Simulation summary

ensemble Monte Carlo (on r²SCAN's valleys corrected by HSE06) run on Zn3(PO4)2 (space group C2), bands: hse06, direction: fastest, kelvin: 600, field: 100, length: 50 finished: maximum drift velocity of electrons at 600 K = 1.55 10⁷ cm/s, field at which electrons reach 90% of their maximum velocity at 600 K = 840 kV/cm, drift velocity of electrons at 100 kV/cm and 600 K = 0.20 10⁷ cm/s, mean energy of electrons at 100 kV/cm and 600 K = 0.083 eV, mean velocity of electrons over their first 50 nm at 100 kV/cm and 600 K = 0.19 10⁷ cm/s, electron mobility along the field by Monte Carlo at 600 K = 20 cm²/(V s)
ensemble Monte Carlo (on r²SCAN's valleys corrected by HSE06) run on alpha′-Ga2S3 (space group Cc), bands: hse06, direction: fastest, kelvin: 600, field: 100, length: 50 finished: maximum drift velocity of electrons at 600 K = 0.79 10⁷ cm/s, field at which electrons reach 90% of their maximum velocity at 600 K = 69 kV/cm, field at the electrons' peak velocity at 600 K = 96 kV/cm, fall of the electrons' velocity between the field of its maximum and twice that field at 600 K = 30 %, drift velocity of electrons at 100 kV/cm and 600 K = 0.79 10⁷ cm/s, mean energy of electrons at 100 kV/cm and 600 K = 0.241 eV
ensemble Monte Carlo (on r²SCAN's valleys corrected by HSE06) run on anti-B-sesquioxide-type Mg3N2, bands: hse06, direction: fastest, kelvin: 600, field: 100, length: 50 finished: maximum drift velocity of electrons at 600 K = 2.20 10⁷ cm/s, field at which electrons reach 90% of their maximum velocity at 600 K = 220 kV/cm, field at the electrons' peak velocity at 600 K = 290 kV/cm, fall of the electrons' velocity between the field of its maximum and twice that field at 600 K = 34 %, drift velocity of electrons at 100 kV/cm and 600 K = 1.06 10⁷ cm/s, mean energy of electrons at 100 kV/cm and 600 K = 0.105 eV
ensemble Monte Carlo (on r²SCAN's valleys corrected by HSE06) run on CdZn4O5 (space group I-4), bands: hse06, direction: fastest, kelvin: 600, field: 100, length: 50 finished: maximum drift velocity of electrons at 600 K = 2.23 10⁷ cm/s, field at which electrons reach 90% of their maximum velocity at 600 K = 180 kV/cm, drift velocity of electrons at 100 kV/cm and 600 K = 1.27 10⁷ cm/s, mean energy of electrons at 100 kV/cm and 600 K = 0.133 eV, mean velocity of electrons over their first 50 nm at 100 kV/cm and 600 K = 1.15 10⁷ cm/s, electron mobility along the field by Monte Carlo at 600 K = 160 cm²/(V s)
ensemble Monte Carlo (on r²SCAN's valleys corrected by HSE06) run on CdGeP2 (space group Pna21), bands: hse06, direction: fastest, kelvin: 600, field: 100, length: 50 (remark: with couplings borrowed from higher states, still rising where the simulation ends) finished: maximum drift velocity of electrons at 600 K = 0.42 10⁷ cm/s
ensemble Monte Carlo (on r²SCAN's valleys corrected by HSE06) run on Zn2P2O7 (space group P-1), bands: hse06, direction: fastest, kelvin: 600, field: 100, length: 50 (remark: with imaginary phonons left out) finished: maximum drift velocity of electrons at 600 K = 1.79 10⁷ cm/s, field at which electrons reach 90% of their maximum velocity at 600 K = 860 kV/cm, field at the electrons' peak velocity at 600 K = 1100 kV/cm, fall of the electrons' velocity between the field of its maximum and twice that field at 600 K = 29 %, drift velocity of electrons at 100 kV/cm and 600 K = 0.22 10⁷ cm/s, mean energy of electrons at 100 kV/cm and 600 K = 0.082 eV